Computed values

formula  system  theory  remark  ¹³⁹La Fermi contact hyperfine coupling [MHz]  ¹³⁹La dipolar hyperfine term A_dip (A∥ = A_iso + 2A_dip) [MHz]
A-type lanthanum oxide  copper dopant on a lanthanum site, charge +2, spin 1, about C1 symmetry, nucleus: La with 7 O at 2.33 to 2.78 Å, 2.78 Å from the atom with the most spin, mean of 2 alike  DD-PBE0 on HSE06 geometries  a lower, rearranged state exists; the isotropic part lacks core polarization  -6.17  -0.57